When a complex of a scandium substitutional on silicon and a phosphorus substitutional on carbon in 4H-carborundum (P6_3mc, no. 186) (4H polytype, charge +1, spin 1/2, on the quasi-cubic site of C and the quasi-cubic site of Si, about Cs symmetry, nucleus: Sc with 4 C at 2.07 to 2.37 Å and 1 P at 2.43 Å, part of the defect, 2.14 Å from the atom with the most spin) is calculated with HSE06 (remark: not checked against measurements), the CQ(⁴⁵Sc) is 15.6 MHz and the electric field gradient asymmetry parameter is 0.61. We ran HSE06 on Sc on Al's site next to interstitial N in wurtzite AlN (P63mc) (charge +1, spin 1, about Cs symmetry, nucleus: Sc with 6 N at 2.02 to 2.55 Å, part of the defect, 2.14 Å from the atom with the most spin) (remark: not checked against measurements) and found that its CQ(⁴⁵Sc) is -39.9 MHz and its electric field gradient asymmetry parameter is 0.26.